First-principles data

Crystal; System; Method; Remark; Reaction energy of the ligand's uptake [eV]
amorphous Al2O3 with 7.2×10¹⁴ F atoms/cm²; reaction Al* + F* + HBr(g) → AlBr* + HF(g) at a top Al atom (originally bonded to 2 O and 2 F), 1.11 nm² supercell; RPBE//r²SCAN+rVV10; "not checked against measurements; one patch of a glass that a learned potential made; the surface is metastable, as it has a lower form"; 0.33